CHGNet 0.3.0 (machine-learned potential) run on InPd6Cr [No. 123], +0.5% uniaxial deformation along [100] finished: energy relative to the unstrained structure = 0.050 meV atom⁻¹, uniaxial stress (tension positive) = 0.224 GPa
DFT-r2SCAN run on Ag2Ca [No. 74], (001) plane strained biaxially by -1% finished: energy relative to the unstrained structure = 0.992 meV atom⁻¹, mean in-plane normal stress in the tension-positive convention = -0.628 GPa
DFT-r2SCAN run on Ni7Ge [P-6m2], +3.6% biaxial strain in the (0001) plane (remark: doubtful) finished: energy relative to the unstrained structure = 29.09 meV atom⁻¹, mean in-plane normal stress in the tension-positive convention = 11.26 GPa
DFT (LDA) run on LaYScAlO6 [R3], -0.5% uniaxial strain along [11-20] finished: energy relative to the unstrained structure = 0.224 meV atom⁻¹, uniaxial stress (tension positive) = -1.201 GPa